Simulation summary

CrRh2 in P63/mmc, (11-20) plane strained biaxially by +2%, remaining dimensions unchanged | DFT (r2SCAN) | mean NN distance 2.546 Å | shortest Cr–neighbor distance in the first coordination shell 2.546 Å | maximum first-shell Cr–neighbour separation r_max 2.692 Å
Ga4AsSb3 in P-4m2, constrained to the Al4AsSb3 lattice | DFT (r2SCAN) | mean NN distance 2.610 Å | average distance from the Ga site to its 4 nearest neighbors 2.624 Å
CsCl-type ruthenium aluminide, (110) plane strained biaxially by +1%, remaining dimensions unchanged | DFT (r2SCAN) | mean NN distance 2.591 Å | shortest Al–neighbor distance in the first coordination shell 2.591 Å | maximum first-shell Al–neighbour separation r_max 2.608 Å
YZnAsO in P4/nmm, constrained to the LaZnAsO lattice | DFT (r2SCAN) | mean NN distance 2.441 Å | average distance from the Y site to its 4 nearest neighbors 2.290 Å
Mg3HgSe2Te2 in P3m1, constrained to the Cd3HgSe2Te2 lattice | DFT (r2SCAN) | mean NN distance 2.708 Å | average distance from the Mg site to its 4 nearest neighbors 2.741 Å
TiCo2Al in Fm-3m, constrained to the TiAg2Al lattice | DFT (r2SCAN) (remark: doubtful) | mean NN distance 2.773 Å | average distance from the Co site to its 8 nearest neighbors 2.773 Å
hafnia in Pa-3 | DFT (r2SCAN) (remark: doubtful) | mean NN distance 2.106 Å | a-axis lattice constant 5.160 Å | average distance from the Hf site to its 6 nearest neighbors 2.106 Å
selenium disulfide in C2, uniaxial [010] strain of +1.5%, laterally clamped | r2SCAN+D3(BJ) | mean NN distance 2.109 Å | shortest Se–neighbor distance in the first coordination shell 2.233 Å | maximum first-shell Se–neighbour separation r_max 2.233 Å
Li2CaOTe in P4/mmm, constrained to the Li2CaOSe lattice | hybrid DFT (HSE06) | mean NN distance 2.266 Å | average distance from the Te site to its 12 nearest neighbors 3.018 Å
Y4Ru3In in P4/mmm, constrained to the Sc4Ru3In lattice | DFT (r2SCAN) | mean NN distance 2.815 Å | average distance from the Y site to its 13 nearest neighbors 2.990 Å
Mo3GeSi2 in P4/mmm, constrained to the Ru3GeSi2 lattice | DFT (r2SCAN) | mean NN distance 2.541 Å | Mo-site bond distance averaged over the first neighbor shell 2.687 Å
RuPd5 in P-62m, uniaxial [11-20] strain of +3%, laterally clamped | DFT (r2SCAN) | mean NN distance 2.718 Å | shortest Pd–neighbor distance in the first coordination shell 2.683 Å | maximum first-shell Pd–neighbour separation r_max 2.845 Å